Task: estimate the DFT-r2SCAN result for the (10-12) surface of Sc2VC2 (P-3m1).
Answer: E_vac − E_F 3.2 eV

Task: estimate the HSEsol result for half-Heusler IrZrSb.
Answer: enthalpy of formation -1.2 eV atom⁻¹

Task: estimate the DFT-r2SCAN result for delafossite CoPdO2 (R-3m).
Answer: enthalpy of formation -1.1 eV atom⁻¹

Experimentally, ZnS (phase not stated) has a formation enthalpy of -1.0674 eV/atom (298.15 K).
Q: What does r2SCAN+D4 give for ZnS (Pnma)?
A: The enthalpy of formation is -0.9 eV atom⁻¹.

Q: What does r2SCAN+rVV10 with the gap of HSE06, with independent particles give for Ti2HgPbO6 (P42/nmc)?
A: The imaginary refractive index k of the film at 633 nm is 0.00 and the refractive index n of the film at 633 nm is 2.81.

Q: What does DFT-HSE06 give for Sr4Bi2Te (I-42d)?
A: The calculated E_gap is 1.5 eV.

Task: estimate the DFT-PBEsol result for Al2NiTb (Cmcm).
Answer: volume 17 Å^3/atom

Task: estimate the DFT-r2SCAN result for Ga2CoMn (Pnma).
Answer: density 7.33 g/cm3, signed distance to the hull of all other phases (positive above) 98 meV atom⁻¹, cohesive energy 3.54 eV atom⁻¹ and electronic density of states at the Fermi level N(E_F) 0.13 per eV per atom

Q: What does G0W0@r2SCAN, with spin-orbit coupling where it matters, averaged at 300 K, over all directions give for MgPtS3 (R-3)?
A: The mean effective mass of conduction electrons from one-shot GW is 1.16 m0.

Q: What does DFT-r2SCAN give for spinel Rh2MgO4?
A: The fully quasi-harmonic mean linear thermal expansivity at T = 300 K computed with r2SCAN is 4.6 ppm/K, the percentage of the positive CTE contribution offset by negative-Grüneisen modes at 300 K (r2SCAN) is 7 % and the phonon thermal conductivity divided by linear expansion coefficient at 300 K from r2SCAN is 12.34 MW/m.

Q: What does Boltzmann transport at a constant relaxation time (r2SCAN's bands fitted to HSE06's, with spin-orbit coupling) give for GaTlTeS (Fmmm) (temperature: 900, bands: hse06)?
A: The S (undoped, T = 900 K) is -23 μV/K.

As measured, SF7B (phase not stated) has a formation enthalpy of -2025 kJ/mol (298 K).
Task: estimate the HSE06+D3 result for SF7B (Pnma).
Answer: enthalpy of formation -2.3 eV atom⁻¹

Q: What does DFT-r2SCAN give for Sn2Ba6NBr (R-3)?
A: The total magnetic moment per atom is 0.0 μB per atom.

Task: estimate the DFT-r2SCAN result for VBe2N3 (Cmc21).
Answer: density 3.52 g/cm3

Task: estimate the r2SCAN+U result for Mn2Co2BaO8 (C2/m).
Answer: volume 13 Å^3/atom

Q: What does HSEsol give for CaAlO4B (Ccc2)?
A: The enthalpy of formation is -3.1 eV atom⁻¹.